DFT results

binary-encounter-Bethe (BEB) theory on Hartree-Fock orbitals with an ωB97M-V threshold gives gaseous FeH(CO)2 (name: dicarbonylhydridoiron) (remark: not checked against measurements; Hartree-Fock's electronic state may differ from DFT's; a ground state's spin is unsure) a peak total electron-impact ionization cross section of 8.40 Å² and an electron energy at the peak of the ionization cross section of 95 eV.

HISS predicts that an O vacancy with 2 of its neighboring O swapped for 2 N, near the a-SiO2/a-InGaZnO4 interface (z = 0.8 Å into amorphous InGaZnO4, with z = 0 at interface 1) (remark: one site in one model; a metastable level in HSE06; includes a wider rearrangement of the stack; an unsure charge correction; the same calculation in HSE06 missed its lab check) has a transition level above valence band of amorphous InGaZnO4 (+4/+3) of 3.26 eV, a transition level above valence band of amorphous InGaZnO4 (+3/+2) of 2.52 eV and a transition level above valence band of amorphous InGaZnO4 (+2/+1) of 1.48 eV.

ωB97M-V/C-PCM//B3LYP-D4 predicts that the reaction of the HF2⁻ anion with Si(GeH3)(OH)2–GeH3 (model compound for SiGe) that cleaves the Si–Ge linkage in water (no further explicit waters, etchant at 1 mol/L, associative path) (remark: this method missed its lab check; with so few waters the separated reactants lie too high, so the etchant seems too reactive) has a Gibbs energy of the product complex relative to the separated reactants (25 °C) of -88.6 kJ/mol.

r2SCAN with half a core hole predicts that an O atom (neighbours Zn at 1.89 Å (which has 4 O), Zn at 1.92 Å (4 O), Zn at 2.03 Å (4 O), Ga at 2.07 Å (5 O)) in amorphous mixed oxide of indium, gallium and zinc in the atomic proportions 1:3:2 (defect-free, melt-quenched sample 4, broadened by 1 eV, energy scale aligned to the experimental peak of ZnO) (remark: not checked against measurements; a learned potential made the glass) has a peak cross-section of the O K-edge absorption (1st of 2 peaks) of 1.04 Mb and a peak cross-section of the O K-edge absorption (2nd of 2 peaks) of 1.01 Mb.